{"formula": "Co₃Ir₅", "sg": "C2/c, no. 15", "xc": "r2SCAN", "formation energy [eV per atom]": 0.04}
{"formula": "In₂O₃Ti", "sg": "Pnma, no. 62", "xc": "r2SCAN", "formation energy [eV per atom]": -2.07}
{"formula": "Cl₄HgMg₃S₂", "sg": "C2/m, no. 12", "xc": "HSE06", "formation energy [eV per atom]": -1.58}
{"formula": "LiN₄", "sg": "I4₁/amd, no. 141", "xc": "r2SCAN+rVV10", "formation energy [eV per atom]": -0.17}
{"formula": "Al₂MoSi₂Ti", "sg": "Amm2, no. 38", "xc": "r2SCAN", "formation energy [eV per atom]": -0.44}
{"formula": "AgCsTe₃Th", "sg": "Cmcm, no. 63", "xc": "r2SCAN+rVV10", "formation energy [eV per atom]": -1.21}
{"formula": "B₆Co₂₁Sc₂", "sg": "Fm-3m, no. 225", "xc": "r2SCAN", "formation energy [eV per atom]": -0.19}
{"formula": "Al₁₆La₃Mo₈Sc", "sg": "I4/mmm, no. 139", "xc": "r2SCAN", "formation energy [eV per atom]": -0.34}
{"formula": "FeO₃Sr", "sg": "P6₃/mmc, no. 194", "xc": "r2SCAN+U", "formation energy [eV per atom]": -2.21}
{"formula": "Sc2FeIr", "sg": "Fm-3m", "xc": "r2SCAN", "formation energy [eV per atom]": -0.55}
{"formula": "Mg₅N₈Tc₂", "sg": "P1, no. 1", "xc": "r2SCAN", "formation energy [eV per atom]": -0.62}
{"formula": "KV3O8", "sg": "P21/m", "xc": "r2SCAN", "formation energy [eV per atom]": -2.52}
{"formula": "PtZn₃", "sg": "I4/mmm, no. 139", "xc": "r2SCAN+rVV10", "formation energy [eV per atom]": -0.44}
{"formula": "ordered ZnSe₀.₃₇₅S₀.₆₂₅", "sg": "I-43m, no. 217", "xc": "r2SCAN+rVV10", "formation energy [eV per atom]": -0.91}
{"formula": "Zn15InGe15BiSb32", "sg": "P1", "xc": "HSEsol", "formation energy [eV per atom]": -0.02}
{"formula": "BeCa₂Sb₂", "sg": "I-42d, no. 122", "xc": "r2SCANh", "formation energy [eV per atom]": -0.92}
{"formula": "LaO₁₂Pb₃RhTi₃", "sg": "R3, no. 146", "xc": "r2SCAN", "formation energy [eV per atom]": -2.49}
{"formula": "Co₄GeMn₄Ni₄Si₃", "sg": "Cmmm, no. 65", "xc": "r2SCAN", "formation energy [eV per atom]": -0.43}
{"formula": "ordered SiSe₁.₅S₀.₅", "sg": "Cm, no. 8", "xc": "r2SCAN+rVV10", "formation energy [eV per atom]": -0.55}
{"formula": "CrO₆SbTi", "sg": "Cmm2, no. 35", "xc": "r2SCAN+U", "formation energy [eV per atom]": -2.42}
{"formula": "LuHf2O4N", "sg": "Cmcm", "xc": "HSE06", "formation energy [eV per atom]": -3.23}
{"formula": "Au₈Ga₃La₃", "sg": "C2/m, no. 12", "xc": "r2SCAN", "formation energy [eV per atom]": -0.73}
{"formula": "Al₄Au₂Ni₃", "sg": "I4/mmm, no. 139", "xc": "r2SCAN", "formation energy [eV per atom]": -0.54}
{"formula": "Al₄F₂₄InK₂Na₃Rb₆", "sg": "Cm, no. 8", "xc": "r2SCAN", "formation energy [eV per atom]": -3.38}